{"compound": "parallel bilayer of BN midway between Ab Bc and Ab Ca stacking", "system": "biaxial strain ε = +2%, site order: bottom to top, uppercase = anion", "method": "rev-vdW-DF2", "remark": "not checked against measurements; sensitive to the choice of valence shells", "energy relative to Ab Bc stacking [meV per unit cell]": 4.56, "d_int (distance between the layers' facing atomic planes) [Å]": 3.327}